CsRbSnI6 (P4/nmm, #129)
functional: vdW-DF2
volume per atom: 48.0 Å^3/atom

IrAgCu2Al4 (P3m1, #156), -0.8% [0001] uniaxial strain
functional: MACE-MPA-0 (machine-learned potential)
volume per atom: 15.2 Å^3/atom

Cs2RhBr5 (P4/mmm, #123)
functional: DFT (r2SCAN)
volume per atom: 37.8 Å^3/atom

RhPdIn2 (P4/mmm, #123), P4/mmm (form 2) before relaxation
functional: DFT (PBEsol)
volume per atom: 16.7 Å^3/atom

TlCoF3 (P4/mmm)
functional: PET-OMat-S (machine-learned potential)
volume per atom: 14.8 Å^3/atom

Sn2CuTe2F2 (P-4m2, #115)
functional: DFT (r2SCAN)
volume per atom: 21.7 Å^3/atom

YCoZn4 (F-43m, #216), under 10 GPa
functional: PET-MAD-S 1.6 (machine-learned potential)
volume per atom: 14.0 Å^3/atom

Ru2PdNi3GeSi2 (Amm2, #38), ordered Amm2 structure with 33% unlike-atom pairs
functional: DFT (PBEsol)
volume per atom: 12.2 Å^3/atom